Calculated properties

short-circuited TiN(111)/Al0.67Sc0.33N(0001)/TiN(111) capacitor with a wurtzite film and Ti-terminated electrodes, 8 cation planes thick, ordered alloy with zigzag chains of the rarer cation, rock-salt TiN strained to fit the film, single domain, with Mg in place of all the outermost cations at its top interface, polarized toward the top interface, at the interface that the polarization points toward by r2SCAN+rVV10 (remark: not checked against measurements; the electrode is strained by up to 5.6%; an interface reacted; the film reconstructed here) → distance from the film's outermost cations to the electrode's first plane 2.56 Å, buckling of the electrode's first plane 0.14 Å, Bader charge of the nearer half of the electrode 10.98 e/nm², mean Bader charge of the film's outermost N -1.91 e, greatest height of the film's N beyond its outermost cations 1.39 Å